Simulation summary

hexagonal silica (No. 180), uniaxial [0001] strain of -2.25% / PET-MAD-S 1.6 (machine-learned potential) / strain energy per atom 2.020 meV/atom / σ (uniaxial, tension positive) -2.077 GPa